First-principles data

the gas-phase reaction WF6 + Si(OH)(OSiH3)3 → W(OH)F5 + SiF(OSiH3)3, second reactant: a molecular model of a lone silanol; surface modeled: silica | transition-state theory with Eckart tunneling on PW6B95-D3(BJ)//ωB97X-D3(BJ) (remark: not checked against measurements; a lower saddle may exist) | log10 of the high-pressure-limit rate constant (cm³ molecule⁻¹ s⁻¹) at 100 °C -24.4 | log10 of the high-pressure-limit rate constant (cm³ molecule⁻¹ s⁻¹) at 200 °C -22.8 | log10 of the high-pressure-limit rate constant (cm³ molecule⁻¹ s⁻¹) at 300 °C -21.7 | log10 of the high-pressure-limit rate constant (cm³ molecule⁻¹ s⁻¹) at 400 °C -21.0
vapor-phase conversion of RhCl(PF3)2 and N2O to RhOCl(PF3)2 and N2 via oxygen transfer | transition-state theory with Eckart tunneling on PW6B95-D3(BJ)//ωB97X-D3(BJ) (remark: the same calculation in ωB97M-V missed its lab check on rates; spin-contaminated; a lower saddle may exist; needs a change of spin, so may be far slower; a far lower saddle may exist) | log10(k∞/cm³ molecule⁻¹ s⁻¹) at 100 °C on the singlet surface -32.6 | log10(k∞/cm³ molecule⁻¹ s⁻¹) at 200 °C on the singlet surface -28.4 | log10(k∞/cm³ molecule⁻¹ s⁻¹) at 300 °C on the singlet surface -25.6 | log10(k∞/cm³ molecule⁻¹ s⁻¹) at 400 °C on the singlet surface -23.6